Computed values

r2SCAN+rVV10 run on CsBi3Se5 (Pnma) finished: heat of formation = -0.68 eV per atom
rev-vdW-DF2 run on SrTa2O6 (strontium metatantalate) (Pnma) finished: heat of formation = -3.20 eV per atom